Computed values

CaZn2Al2 (space group I4/mmm, #139)
functional: DFT (r2SCAN)
minimum over directions of the r2SCAN phonon-limited resistivity ρ at 300 K: 7.88 μΩ-cm
resistivity anisotropy ρ_max/ρ_min (r2SCAN): 1.31
electrical resistivity due to phonon scattering at 77 K, calculated with Ziman's formula and the r2SCAN functional: 1.12 μΩ-cm
phonon-limited (1/ρ)(dρ/dT) at T = 300 K from r2SCAN: 0.377 % per K
Drude momentum relaxation time at T = 300 K calculated with r²SCAN: 14.1 fs
plasma energy ħω_p (r2SCAN): 6.37 eV

Sr2MgCdSn4O12 (space group R3, #146)
functional: hybrid DFT (HSE06)
theoretical SOC-corrected band gap: 3.75 eV
density: 6.13 g/cm^3
ΔE vs. competing phases: 53 meV atom⁻¹

LaSiO (space group Cmcm, #63)
functional: r2SCAN, with independent particles
optical constant k of the film at 193 nm: 1.67
thin-film refractive index (n) at λ = 193 nm: 1.79
film thickness required to reach an optical density of 3 at 193 nm: 64 nm

MgV2O5 (space group Cmcm, #63), temperature: 300
functional: Boltzmann equation in r2SCAN+U
remark: without scattering by spins
directionally averaged κ_L at 300 K (BTE, r2SCAN+U): 6.82 W/m-K
smallest eigenvalue of the κ_lat tensor (r2SCAN+U, T = 300 K): 4.94 W/m-K
maximum-to-minimum directional phonon thermal conductivity ratio at 300 K from r²SCAN+U: 1.6

GeSiB2As4O13 (space group P1, #1)
functional: HSE06, on the structure from r2SCAN0, of the electrons alone, at long wavelengths
index of refraction calculated with HSE06: 1.626
HSE06 birefringence: 0.134

Ca2Al3O6 (space group I-43m, #217)
functional: hybrid DFT (HSE06)
theoretical direct band gap: 2.00 eV
density: 2.35 g/cm^3
ΔE vs. competing phases: 33 meV atom⁻¹

Al3CrO6 (space group R3, #146), temperature: 300, grain: 20
functional: r2SCAN+U
r2SCAN+U BTE 4ph share of heat-carrying phonon scattering at T = 300 K: 2.3 %
phonon mean free path at 50% cumulative lattice thermal conductivity at 300 K (BTE, r2SCAN+U): 66.5 nm

TlYTe4 (space group P4/nbm, #125)
functional: hybrid DFT (HSE06)
theoretical band gap: 0.52 eV